Ca4MgB3N6 in Im-3m, #229 / r2SCAN / nearest neighbours (B–N) 1.34 Å / nearest neighbours (Mg–N) 2.21 Å / nearest neighbours (Ca–N) 2.55 Å